Formula	Symmetry	System	Theory	Result
Ag1 Co4 Cu3	I4/mmm	ε_[001] = +0.8%, uniaxial	optB86b-vdW	magnetization M 0.9 Bohr magnetons per atom
Pb2 Se3 Sn4 Te3	P2/m	under biaxial strain of -3.6% in the (001) plane	HSE06 hybrid DFT	theoretical band gap 0.0 eV
W2Mo2Se3Te5	P3m1	-1% uniaxial strain along [0001]	DFT-LDA	theoretical band gap 0.4 eV
Al2 As1 Ga1 Sb2	Imm2	6 GPa	DFT (PBEsol)	largest Sb–ligand distance in the first coordination shell 2.596 Å; change in cell volume -8.219 %
tantalum hemicarbide	R-3m	-	DFT (PBEsol)	average DOS within approximately ±0.2 eV of the Fermi level 0.610 states/eV per atom; average Fermi velocity 3.839 10⁵ m/s
Al1 As2 Ga3 Sb2	P-4m2	-	DFT (PBEsol)	compression modulus 59 GPa
Br1 Ca2 Cl3	P-6m2	-	DFT (PBEsol)	C33 116.1 GPa; C44 3.93 GPa
ScPbPBr2	P-6m2	at 1.5 GPa	r2SCAN+rVV10	volume 34 A^3/atom